Ba2Ac2O4IBr (space group Amm2) by GGA-PBEsol (remark: doubtful) -> hole eff. mass (directional harmonic avg.) 1.752 m_e
BaSiCl$_4$F$_2$ (space group I4/mmm, no. 139) by AM05 (remark: doubtful) -> hole eff. mass (directional harmonic avg.) 2.901 m_e
ordered CsK$_{1.5}$Na$_{0.5}$H$_2$Cl (space group C2, no. 5) by r2SCAN+D4 (remark: doubtful) -> hole eff. mass (directional harmonic avg.) 2.311 m_e
ordered Cs$_{0.5}$Rb$_{0.5}$MgP (space group P4mm, no. 99) by GGA-PBEsol -> hole eff. mass (directional harmonic avg.) 0.734 m_e, Hill shear modulus 17.91 GPa, VRH-averaged elastic modulus E 43.06 GPa, stiffness matrix element C11 69.15 GPa, stiffness matrix element C12 8.12 GPa
ScSb$_3$Ga$_4$O$_{12}$ (space group P2, no. 3) by GGA-PBEsol -> hole eff. mass (directional harmonic avg.) 1.261 m_e, highest Gamma-point phonon wavenumber of the calculated cell 742.8 cm-1
In$_2$Al$_4$As$_3$PSb$_2$ (space group C2, no. 5) by optB88-vdW -> hole eff. mass (directional harmonic avg.) 0.134 m_e
SbTaO$_4$ (space group I4$_1$/a, no. 88) by DFT-LDA -> hole eff. mass (directional harmonic avg.) 1.046 m_e
LaTaN2O (space group Ima2) by WC -> hole eff. mass (directional harmonic avg.) 1.500 m_e
BaLaNO (space group R3m, no. 160) by AM05 -> hole eff. mass (directional harmonic avg.) 1.117 m_e, stiffness matrix element C11 152.3 GPa, stiffness matrix element C12 82.34 GPa, stiffness matrix element C13 57.93 GPa, stiffness matrix element C33 163.5 GPa
MgTiRhAl (space group F$\bar{4}$3m, no. 216) by r2SCAN meta-GGA -> hole eff. mass (directional harmonic avg.) 0.980 m_e, Hill shear modulus 67.97 GPa, VRH-averaged elastic modulus E 175.7 GPa, stiffness matrix element C11 187.1 GPa, stiffness matrix element C12 118.1 GPa
CaAgTeI (space group R-3m) by SCAN -> hole eff. mass (directional harmonic avg.) 0.547 m_e
ordered Cs$_{2.5}$Rb$_{0.5}$AuBr$_2$ (space group C2, no. 5) by r2SCAN meta-GGA (remark: doubtful) -> hole eff. mass (directional harmonic avg.) 1.515 m_e
ordered Si$_{0.75}$Ge$_{0.25}$S (space group Cm, no. 8) by r2SCAN+D3(BJ) (remark: doubtful: the gap is so narrow that the bands may be inverted) -> hole eff. mass (directional harmonic avg.) 0.229 m_e
LiAgAl$_2$S$_4$ (space group I$\bar{4}$, no. 82) by MGGAC -> hole eff. mass (directional harmonic avg.) 1.725 m_e
ordered Mg$_{0.875}$Hg$_{0.125}$O (space group Cmmm, no. 65) by r2SCAN meta-GGA -> hole eff. mass (directional harmonic avg.) 1.373 m_e
Cs$_2$BaMgI$_2$Br$_4$ (space group I4/mmm, no. 139) by r2SCAN meta-GGA -> hole eff. mass (directional harmonic avg.) 1.449 m_e